Simulation summary

Crystal  Symmetry  System  Method  Remark  Result  experimental value
trigonal In1 Si1 Te3  P-31m  ruthenium substituting for indium, substituted fraction x = 1/6  DFT-PBEsol  doubtful  total spin magnetic moment of the cell 0.000 μB; max. atomic spin moment ms 0.000 μB  -
monoclinic Cu1 F4 Na2 (010) surface  P2_1/c  13.8 Å slab  DFT (r2SCAN)  -  E_vac − E_VBM 5.47 eV  -
monoclinic Cr1 Hf3 N4 Ti1  Cm  -  DFT-PBEsol  -  cell volume per atom 11.3 Å³ per atom  -
Ba3Ni2O6  I4/mmm  -  MACE-MPA-0 (machine-learned potential)  -  softest optical mode frequency at q = 0 (negative if unstable) 65.88 cm-1  -
monoclinic Os1 Ru1 Se2 Te2  C2  -  DFT (r2SCAN)  -  alloy formation enthalpy from the P2/m parent compounds OsTeSe and RuTeSe -0.660 meV per atom  -
trigonal Al2 Au3 Ni1 Zr2  P3m1  -  DFT-PBEsol  -  average DOS within approximately ±0.4 eV of the Fermi level 0.482 states/eV per atom  -
Pt2Pd3  I4/mmm  neutral Pt vacancy, 25-atom cell, Pd-rich  MACE-MPA-0 (machine-learned potential)  -  defect formation enthalpy ΔHf 1.20 eV  -
rock-salt zinc(II) oxide  Fm-3m  -  MS2  -  theoretical largest energy gap near the Fermi level 0.888 eV; theoretical E_LUMO − E_HOMO 0.888 eV  ZnO (phase not stated): band gap = 3.2 eV (probably optical gap)